{"formula": "Rh(CO)₂* on Al/Rh-terminated RhAl(110)", "xc": "rev-vdW-DF2", "smallest bond length between Rh of the adsorbate and Al of the surface [Å]": 2.38, "shortest adsorbate-surface Rh-Rh bond length [Å]": 2.76, "smallest bond length between C of the adsorbate and Rh of the surface [Å]": 2.04, "Rh-C bond length of the adsorbed species [Å]": 2.03, "C-O bond length of the adsorbed species [Å]": 1.17}